r²SCAN-D4/SMD//B3LYP-D4 gives the aqueous cleavage of the Si-O bond of Si(OH)3-OB(OH)3⁻ (a cluster model of borosilicate glass) by HF with HCl (explicit solvation by 3 extra waters, 1 molar etchant in preassociated form, associative channel) (remark: this method missed its lab check) a ΔG of adduct intermediate IM4 with respect to the separate reactants at 25 °C of -22.4 kJ mol⁻¹, a ΔG of TS5 (Si–O cleavage) vs. separated reactants at 25 °C of -16.0 kJ mol⁻¹ and a free energy of the product complex with respect to the isolated reactants at 25 °C of -52.9 kJ mol⁻¹.
PBE0-D3(BJ)/SMD//B3LYP-D4 predicts that water-induced B-N bond scission in the B(NH2)(OH)-NHB(NH2)2 model cluster for boron nitride, aqueous phase (extra explicit H2O: 3, medium: pure water, mechanism: associative) (remark: this method missed its lab check) has a ΔG of adduct intermediate IM4 with respect to the separate reactants at 25 °C of 24.3 kJ mol⁻¹, a ΔG of TS5 (B–N cleavage) vs. separated reactants at 25 °C of 38.4 kJ mol⁻¹ and a free energy of the product complex with respect to the isolated reactants at 25 °C of -12.6 kJ mol⁻¹.
ωB97M-V/C-PCM//B3LYP-D4 predicts that Si–N bond cleavage by aqueous HF2⁻ in the silicon nitride cluster model SiF3-NHSiF3 (3 additional explicit water molecules, 1 M etchant, associative mechanism) (remark: this method missed its lab check; a structure keeps a stray imaginary mode) has a ΔG of adduct intermediate IM4 with respect to the separate reactants at 25 °C of -48.9 kJ mol⁻¹.
r²SCAN-D4/SMD//B3LYP-D4 gives the aqueous cleavage of the Ti-N bond of Ti(OOH)(OH)2-NHTi(OH)3 (a cluster model of titanium nitride in peroxide) by HO2⁻ (keeping its O-O bond) (microsolvated by 3 extra waters, 1 mol/L etchant, metal binds the entering ligand first) (remark: this method missed its lab check; includes the metal's uptake of water; the metal may hold too few waters; forms with a further bridge, which can be much lower, were left out) a relative Gibbs energy of intermediate 4 with respect to the separated reactants, with the bond intact and a new group other than water on the metal, at 25 °C of -116.0 kJ mol⁻¹, a Gibbs free energy of the fourth transition state (Ti-N bond cleavage) relative to the separated reactants at 25 °C of -78.3 kJ mol⁻¹ and a free energy of the product complex with respect to the isolated reactants at 25 °C of -162.8 kJ mol⁻¹.